First-principles data

At the DFT (r2SCAN) level, Ir₂MnHf in Pmmm, no. 47 shows a maximum local magnetic moment of 3.98 μB, a spontaneous magnetization of 0.00 T, a magnitude of the spin polarization at the Fermi level of 0.0 % and a ferromagnetic stabilization energy relative to the lowest competing magnetic order of -21 meV per magnetic atom.

At the DFT (r2SCAN) level, MnZrS2 in P63/mmc shows a maximum local magnetic moment of 4.16 μB, a spontaneous magnetization of 0.00 T, a magnitude of the spin polarization at the Fermi level of 0.0 % and a ferromagnetic stabilization energy relative to the lowest competing magnetic order of -88 meV per magnetic atom.

According to r²SCAN+rVV10, AgHgMnI5 in P21 has a maximum local magnetic moment of 4.46 μB, a spontaneous magnetization of 0.00 T and a ferromagnetic stabilization energy relative to the lowest competing magnetic order of -31 meV per magnetic atom.

According to DFT (r2SCAN), Sn₃In₃U₂ in Pmmm, no. 47 has a maximum local magnetic moment of 2.52 μB, a spontaneous magnetization of 0.00 T, a magnitude of the spin polarization at the Fermi level of 0.0 % and a ferromagnetic stabilization energy relative to the lowest competing magnetic order of -50 meV per magnetic atom.

At the r²SCAN+U level, Mn₂O₃F in Amm2, no. 38 shows a maximum local magnetic moment of 3.23 μB, a spontaneous magnetization of 0.00 T and a ferromagnetic stabilization energy relative to the lowest competing magnetic order of -30 meV per magnetic atom.

According to DFT (r2SCAN), Co₄NaS₄ in I4/m, no. 87 has a maximum local magnetic moment of 1.96 μB, a spontaneous magnetization of 0.00 T, a magnitude of the spin polarization at the Fermi level of 0.0 % and a ferromagnetic stabilization energy relative to the lowest competing magnetic order of -63 meV per magnetic atom.

At the HSE06+D3 level, rutile MnF2 in P42/mnm shows a maximum local magnetic moment of 4.25 μB, a spontaneous magnetization of 0.00 T and a ferromagnetic stabilization energy relative to the lowest competing magnetic order of -24 meV per magnetic atom. As measured, it has an ordered moment of 5 μB (rutile, for Mn).

At the hybrid DFT (HSE06) level, MoGaO₃ in R3̄, no. 148 shows a maximum local magnetic moment of 1.45 μB and a spontaneous magnetization of 0.00 T.

At the DFT (r2SCAN) level, IrRuFe in Amm2, no. 38 shows a maximum local magnetic moment of 2.98 μB and a ferromagnetic stabilization energy relative to the lowest competing magnetic order of -127 meV per magnetic atom.

According to DFT (r2SCAN), YCmH3 in Fd-3m has a maximum local magnetic moment of 6.39 μB, a spontaneous magnetization of 0.00 T, a magnitude of the spin polarization at the Fermi level of 0.0 % and a ferromagnetic stabilization energy relative to the lowest competing magnetic order of -23.4 meV per magnetic atom.

According to r²SCAN+rVV10, PdBiO₃ in Cmcm, no. 63 has a maximum local magnetic moment of 0.49 μB, a spontaneous magnetization of 0.00 T, a magnitude of the spin polarization at the Fermi level of 0.0 % and a ferromagnetic stabilization energy relative to the lowest competing magnetic order of -18 meV per magnetic atom.

According to r²SCAN+U, ZrMnO₃ in R3c, no. 161 has a maximum local magnetic moment of 4.17 μB, a spontaneous magnetization of 0.00 T and a ferromagnetic stabilization energy relative to the lowest competing magnetic order of -28 meV per magnetic atom.

According to HSEsol, La₂BrCl₂ in P3̄m1, no. 164 has a maximum local magnetic moment of 0.29 μB and a spontaneous magnetization of 0.00 T.

According to DFT (r2SCAN), Ni₅Ca in P6/mmm, no. 191 has a maximum local magnetic moment of 0.62 μB, a spontaneous magnetization of 0.37 T, a magnitude of the spin polarization at the Fermi level of 68 % and a ferromagnetic stabilization energy relative to the lowest competing magnetic order of 30 meV per magnetic atom.

According to DFT (r2SCAN), AgNiF3 in I4/mcm has a maximum local magnetic moment of 1.69 μB, a spontaneous magnetization of 0.00 T and a ferromagnetic stabilization energy relative to the lowest competing magnetic order of -86 meV per magnetic atom.

According to DFT (r2SCAN), Co₁₆V₆Si₇ in Fm3̄m, no. 225 has a maximum local magnetic moment of 1.22 μB, a spontaneous magnetization of 0.00 T, a magnitude of the spin polarization at the Fermi level of 0.0 % and a ferromagnetic stabilization energy relative to the lowest competing magnetic order of -18 meV per magnetic atom.